{"formula": "α-Al2O3", "sg": "R-3c", "case": "Sb on Al's site, net spin 1 μB at charge -3 and 0 μB at charge -4, in a metastable form at charge -4", "xc": "DFT-r2SCAN", "remark": "one charge is never the lowest (negative U); an unsure charge correction; one charge would lose its carrier to a band; such energies were too low in their lab check", "vertical photoionisation energy for electron release from charge state -4 [eV]": 1.53, "vertical PL energy, valence band hole captured by the defect at q = -4 [eV]": 5.62}
{"formula": "baddeleyite-type hafnium oxide", "case": "substitutional Hg impurity at the Hf site (Hg(Hf)), net spin 1 μB at charge +1 and 0 μB at charge 0", "xc": "DFT-r2SCAN", "remark": "the host also self-traps holes; such energies were too low in their lab check", "optical ionization energy (vertical) for hole detrapping from charge +1 [eV]": 1.62}
{"formula": "gallium nitride (GaN)", "case": "substitutional Os impurity at the Ga site (Os(Ga)), net spin 0 μB at charge +1 and 1 μB at charge 0", "xc": "DD-r2SCAN", "remark": "such values missed their lab check", "vertical photoionisation energy for electron release from charge state 0 [eV]": 1.33, "vertical PL energy, valence band hole captured by the defect at q = 0 [eV]": 2.36, "optical ionization energy (vertical) for hole detrapping from charge +1 [eV]": 3.68}
{"formula": "beta-gallium oxide", "sg": "C2/m", "case": "O vacancy (V(O)), on the O site with 4 Ga neighbours at a mean 2.01 Å, net spin 0 μB at charge +2 and 1 μB at charge +1, in a metastable form at charge +1", "xc": "HISS", "remark": "one charge is never the lowest (negative U); such values missed their lab check", "vertical photoionisation energy for electron release from charge state +1 [eV]": 1.96}
{"formula": "IGZO (InGaZnO4)", "sg": "P2/m", "case": "substitutional W impurity at the In site (W(In)), with its cations ordered, on the In site with 6 O neighbours at a mean 2.19 Å, net spin 1 μB at charge +2 and 2 μB at charge +1", "xc": "DFT-r2SCAN", "remark": "one charge would lose its carrier to a band; such energies were too low in their lab check", "vertical photoionisation energy for electron release from charge state +1 [eV]": 0.81, "vertical PL energy, valence band hole captured by the defect at q = +1 [eV]": 0.98}
{"formula": "β-Si3N4", "sg": "P63/m", "case": "Se on N's site, on the N site with 3 Si neighbours at a mean 1.74 Å, net spin 0 μB at charge +1 and 1 μB at charge 0, in a metastable form at charge 0", "xc": "DD-r2SCAN", "remark": "one charge is never the lowest (negative U); such values missed their lab check", "vertical photoionisation energy for electron release from charge state 0 [eV]": 3.69, "vertical PL energy, valence band hole captured by the defect at q = 0 [eV]": 3.26}
{"formula": "monoclinic zirconia", "sg": "P21/c", "case": "H in an interstitial position (H(i)), net spin 0 μB at charge +1 and 1 μB at charge 0", "xc": "HISS", "remark": "one charge is never the lowest (negative U); such values missed their lab check", "vertical photoionisation energy for electron release from charge state 0 [eV]": 1.35}
{"formula": "bixbyite indium oxide", "case": "In vacancy (V(In)), on the In site with 6 O neighbours at a mean 2.19 Å, net spin 1 μB at charge 0 and 0 μB at charge -1", "xc": "HISS", "remark": "one charge is never the lowest (negative U); such values missed their lab check", "vertical photoionisation energy for electron release from charge state -1 [eV]": 2.53}